Simulation summary

According to RPBE, Co at the Σ9 (221)[1-10] symmetric tilt grain boundary in fcc Rh (1.15 solute atoms per nm²) (remark: the same calculation in r2SCAN missed its lab check) has a solute segregation energy from its most stable site in bulk Rh to the most favourable segregation site (negative for exothermic segregation) of -0.11 eV.